Computed values

| compound | symmetry | case | functional | calculated widest gap near the Fermi level [eV] | calculated gap between filled and empty levels [eV] | experimental value |
|---|---|---|---|---|---|---|
| InGaAl2O6 | R3 | neutral H interstitial, 40-atom cell | GGA-PBE | 2.896 | 0.000 | - |
| tetragonal ZrO2 | - | - | GGA-PBEsol | 4.005 | 4.005 | band gap 5.8 eV (tetragonal) |
| magnesium cadmium zinc oxide (MgCdZn4O6) | Pmm2 | neutral interstitial Zn (Zn_{i}), supercell of 24 atoms | HSE06@PBE | 1.312 | 0.869 | - |
| AlBN2 | Pmc21 | substitutional Hg on the Al site (Hg_{Al}), 12.5% Hg-doped | PBE+rVV10L | 3.258 | 0.000 | - |
| GeSi9 | Cm | neutral Ge-on-Si antisite (site 2 of 9), 30-atom cell | r²SCAN | 0.714 | 0.714 | - |
| Cs2AgInCl6 double perovskite | - | substitutional Ga on the In site (Ga_{In}), substitution level 1/4 | GGA-PBE | 0.939 | 0.939 | - |
| ordered Na0.5Li0.5C | Imm2 | - | LDA | 3.331 | 3.331 | - |
| ordered In0.5Ga0.5Te | - | nanosheet | GGA-PBEsol | 1.362 | 1.362 | - |
| ordered Hf0.5Zr0.5O2 | P21 | neutral missing O atom (V_{O}) (site 3 of 4), supercell of 24 atoms | PBE0@PBE | 3.822 | 2.358 | - |
| YBi2O4Br | P4/mmm | - | HSE | 2.222 | 2.222 | - |
| magnesium zinc oxide (MgZn5O6) | P3m1 | neutral missing O atom (V_{O}) (site 1 of 6), supercell of 36 atoms | HSE06@PBE | 2.369 | 2.369 | - |
| GaAl4As3Sb2 | Cm | In substituting for Al (next to 3 As and 1 Sb), 1 in 12 | PBE0@PBE | 2.079 | 2.079 | - |
| scandium indium aluminum oxide (ScInAl2O6) | P-3m1 | - | LDA | 2.920 | 2.920 | - |
| Al2NP | R3m | neutral N antisite on the P site (N_{P}), supercell of 28 atoms | HSE | 0.711 | 0.711 | - |
| magnesium zinc tin oxide (Mg3ZnSn2O8) | R-3m | substitutional Sb on the Sn site (Sb_{Sn}), substitution level 1/4 | LDA | 0.705 | 0.000 | - |
| tetragonal WO3 | P4/nmm | - | LDA | 0.366 | 0.366 | WO3 (P21/c): band gap 2.7 eV (n-type) |